formula; case; theory; remark; Wiberg bond order between cobalt and the ammonia nitrogen; WBO(Co–OH); minimum cobalt–water Wiberg bond index; greatest Co–Ow Wiberg index among the water ligands
aqueous [Co(NH3)(OH)(H2O)4]⁺ ion; octahedral, spin multiplicity 4; ωB97M-V/SMD//B3LYP-D4 with no outer waters; a structure keeps a stray imaginary mode; 0.21; 0.34; 0.12; 0.13